First-principles data

r²SCAN+rVV10 gives a shorted capacitor of polar (Pca21) Hf0.5Zr0.5O2 (001) between Ta-ended TaC(111) electrodes (8 cation planes thick, ordered alloy, rock-salt TaC strained to fit the film, abrupt single-domain model, polarization counted from cubic fluorite, at the interface that the polarization points toward) (remark: not checked against measurements) a density of atomic contacts across the interface between film-side Zr and electrode-side Ta of 15.1 per nm², a minimum distance between Zr in the film and Ta in the electrode of 2.93 Å and an average Zr–Ta contact length (Zr in the film, Ta in the electrode) of 3.38 Å.